Simulation summary

With HSE06, we obtain for LiSrSb (space group Pnma) a magnetic moment of 0.00 μB per atom.

Calculations on RbLiP2O6 (space group Fdd2) with r2SCAN yield a magnetic moment of 0.00 μB per atom.

With r2SCAN, we obtain for Cs2Hg3I8 (space group Cm) a magnetic moment of 0.00 μB per atom.

With r2SCAN, we obtain for rhombohedral BrCsF₆ (space group R3̄) a magnetic moment of 0.00 μB per atom.

Calculations on MgB2O4 (space group Pbcn) with r2SCAN+rVV10 yield a magnetic moment of 0.00 μB per atom.

Calculations on orthorhombic H₄Mg₂Os (space group Cmcm) with r2SCAN+rVV10 yield a magnetic moment of 0.00 μB per atom.

With r2SCAN+rVV10, we obtain for monoclinic Rb₂S₄Te (space group C2/m) a magnetic moment of 0.00 μB per atom.

Calculations on monoclinic AsCd₂P₃Sn₂ (space group C2) with r2SCAN yield a magnetic moment of 0.00 μB per atom.

Calculations on cubic MnPd₇ (space group Fm3̄m) with r2SCAN yield a magnetic moment of 0.81 μB per atom.

With r2SCAN, we obtain for K2AgF4 (space group Cmce) (remark: the magnetic order is undecided) a magnetic moment of 0.14 μB per atom.

With r2SCAN+U, we obtain for KFe4Si3O12 (space group P1) a magnetic moment of 0.05 μB per atom.

With r2SCAN, we obtain for tetragonal Ga₂GeS (space group I4̄2d) a magnetic moment of 0.00 μB per atom.

With r2SCAN, we obtain for monoclinic Cl₂O₆Se₂Sr₃ (space group C2) a magnetic moment of 0.00 μB per atom.

With r2SCAN+rVV10, we obtain for orthorhombic AuNiSn (space group Pnma) a magnetic moment of 0.00 μB per atom.

Calculations on monoclinic AgInTe₃Zn (space group Cm) with r2SCAN yield a magnetic moment of 0.00 μB per atom.

Calculations on V4Mo2O13 (space group P1) with r2SCAN+U (remark: the magnetic order is undecided) yield a magnetic moment of 0.32 μB per atom.

With r2SCAN+rVV10, we obtain for monoclinic Ag₂S₂Se₂SnZn (space group C2) a magnetic moment of 0.00 μB per atom.

With r2SCAN, we obtain for tetragonal DyIr₂Ti₂ (space group I4/mmm) (remark: 4f moments left out) a magnetic moment of 0.00 μB per atom.

With r2SCAN, we obtain for orthorhombic Ca₂HfO₄ (space group Pbam) a magnetic moment of 0.00 μB per atom.

With r2SCANh, we obtain for monoclinic As₂Rb₄S₅ (space group Cm) a magnetic moment of 0.00 μB per atom.

With r2SCAN+rVV10, we obtain for monoclinic K₂Cu(C₂O₄)₂·4H₂O (space group P2₁/c) (remark: the magnetic order is undecided) a magnetic moment of 0.04 μB per atom.

With r2SCAN, we obtain for W3Mn20C6 (space group R-3m) (remark: the magnetic order is undecided) a magnetic moment of 0.00 μB per atom.

With r2SCAN, we obtain for rhombohedral BaCd₂O₈P₂ (space group R3̄) a magnetic moment of 0.00 μB per atom.

Calculations on monoclinic CaCu₂O₈V₂ (space group P2₁/c) with r2SCAN+U (remark: the magnetic order is undecided) yield a magnetic moment of 0.00 μB per atom.